According to r2SCAN meta-GGA, GaO3Sc (space group C2/m) has a formation energy per atom of -2.97 eV per atom. According to r2SCAN+U, AuBCu5Ge5O18 (space group P1) has a formation energy per atom of -1.40 eV per atom.